Simulation summary

crystal & space group & method & remark & result & measured \\
\hline
RuMgY$_2$ & P4/mmm & DFT-r2SCAN & - & field gradient Vzz (Y) 1.22 ×10²¹ V/m²; field gradient's asymmetry (Y) 0.00; field gradient Vzz (Mg) -0.17 ×10²¹ V/m²; field gradient's asymmetry (Mg) 0.00; quadrupole coupling size (Mg) 0.820 MHz; highest NQR line (Mg) 0.246 MHz & - \\
Pb$_2$AgBaF$_8$ & P$\bar{1}$ & DFT-r2SCAN & - & energy above hull 42 meV/atom; cohesive energy 4.10 eV/atom; density 6.47 g/cm³; formation energy with spin-orbit coupling -2.575 eV/atom & - \\
Be4B & P4/nmm & DFT-r2SCAN & metallic, and in good metals electrons carry most of the heat & bulk over shear modulus 0.88; longitudinal sound speed 13.4 km/s; transverse sound speed 8.99 km/s; mean sound speed 9.82 km/s; Debye temperature 1471 K; minimum lattice thermal conductivity 4.4 W/(m K) & longitudinal speed of sound = 12.75 km/s (ceramic, contains BeO and BeB2 impurities, some porosity), transverse speed of sound = 8.38 km/s (ceramic, contains BeO and BeB2 impurities and some porosity) \\
MnScInTe3 & P21/m & r2SCAN+rVV10 & - & electron density of states mass 1.4 m_e; effective density of conduction states at 300 K 4.1e+19 per cm³; distance to the next conduction band of its spin 0.00 eV; hole mass 0.36 m_e; hole density of states mass 0.67 m_e; effective density of valence states at 300 K 1.4e+19 per cm³ & - \\